Computed values

wurtzite zinc oxide, palladium at the zinc position, charge 0, spin 1, about Cs symmetry, nucleus: Zn with 4 O at 1.96 to 1.98 Å, 3.16 Å from the atom with the most spin, mean of 2 alike by r²SCAN on HSE06 geometries → quadrupole coupling eQVzz/h of ⁶⁷Zn -4.10 MHz, net spin on the atom (in its Voronoi cell) 0.008 electrons
α-gallium nitride, complex of zinc at the gallium position and zinc at the gallium position, charge 0, spin 1, about Cs symmetry, nucleus: Zn with 4 N at 1.99 to 2.06 Å, part of the defect, 2.06 Å from the atom with the most spin, mean of 2 alike by HSE06 (remark: probably depends on the cell's size) → quadrupole coupling eQVzz/h of ⁶⁷Zn 22.7 MHz, field-gradient asymmetry η 0.58, net spin on the atom (in its Voronoi cell) 0.043 electrons, net s spin on the atom (in its PAW sphere) -0.013 electrons, net p spin on the atom (in its PAW sphere) 0.015 electrons, net d spin on the atom (in its PAW sphere) 0.048 electrons
monoclinic gallium oxide, complex of zinc at the gallium position and sulfur at the oxygen position, charge 0, spin 1/2, on the Ga site with 4 O at a mean 1.84 Å and the O site with 3 Ga at a mean 1.91 Å, about Cs symmetry, nucleus: Zn with 3 O at 1.87 to 1.89 Å and 1 S at 2.31 Å, part of the defect, 2.31 Å from the atom with the most spin by HSE06 (remark: this charge is never the stable one) → quadrupole coupling eQVzz/h of ⁶⁷Zn 42.8 MHz, field-gradient asymmetry η 0.11, net spin on the atom (in its Voronoi cell) 0.021 electrons, net s spin on the atom (in its PAW sphere) -0.004 electrons, net p spin on the atom (in its PAW sphere) 0.002 electrons, net d spin on the atom (in its PAW sphere) 0.017 electrons
InGaZnO4 (IGZO) (No. 10), gold at the gallium position, Ga and Zn ordered in rows, charge -1, spin 1/2, about Cs symmetry, nucleus: Zn with 5 O at 1.99 to 2.12 Å, 3.13 Å from the atom with the most spin, mean of 2 alike by r²SCAN on HSE06 geometries → quadrupole coupling eQVzz/h of ⁶⁷Zn -11.5 MHz, net spin on the atom (in its Voronoi cell) -0.001 electrons